Calculated properties

| Formula | System | Method | Remark | Result |
|---|---|---|---|---|
| bare Cu(111) vs. a-SiO2 (4.1 OH/nm²) | initial uptake of HfI4 after the inhibitor trimethoxy(propyl)silane (100 Pa; a full layer wherever it stays), precursor partial pressure 10 Pa | transition-state theory on optB88-vdW//r²SCAN+rVV10 (no better than guessing on published processes) | r2SCAN+rVV10 missed its lab check on sticking probabilities; first steps on ideal surfaces, not a film's selectivity; one patch of a glass that a learned potential made; the reference surface relaxed to a lower form; the slab has a lower form; this approach missed its lab check on selectivity; uptake on Cu(111) may be too high | log10 of the uptake rate on Cu(111) over that on SiO2 (150 °C) 0.0; log10 of the uptake rate on Cu(111) over that on SiO2 (250 °C) 16.9; log10 of the uptake rate on Cu(111) over that on SiO2 (350 °C) 14.2 |
| amorphous SiO2 with 4.1 Si-CH3 groups/nm² | surface O atom (bonded to 2 Si, and to Al of the adsorbate; 1.5 Å below the adsorbate-free surface's top heavy atom) beside intact adsorbed AlEt3, 0.69 nm⁻² coverage | PBEsol ΔSCF on r²SCAN+rVV10 geometries | its lab check passed, but had no case like this; one small patch, and a learned potential made the glass; at best metastable, as a reacted form is lower | core-level O 1s binding energy (from the vacuum level of the adsorbate-free surface, calibrated to one measured line) 537.79 eV; core-level O 1s binding-energy shift (relative to the substrate's own line) 0.48 eV |
| adsorbate-free Si(001)-(2×1) | reaction PCl3(g) → PCl2* + Cl* (dissociative adsorption; the two halves go to opposite ends of two neighbouring dimers) at whichever two nearby dimer atoms give the lowest path (bare Si and bare Si), A = 2.36 nm² per surface cell | transition-state theory on rev-vdW-DF2//r²SCAN+rVV10 | r2SCAN+rVV10 missed its lab check on barriers | log10 of the rate constant of crossing the barrier in s⁻¹ (from the adsorbed state, 800 °C) 11.4; log10 of the rate constant of crossing the barrier in s⁻¹ (from the adsorbed state, 1000 °C) 11.6 |
| the gas-phase reaction SiBr(CH3)3 → C2H6 + SiBrCH3 | - | r²SCAN+rVV10//PBE0-D3(BJ) | not checked against measurements | reaction enthalpy at 298 K 261.3 kJ/mol |